First-principles data

We ran LDA on GaPSe3 in R-3 and found that its cell volume per atom is 22.4 Å^3/atom.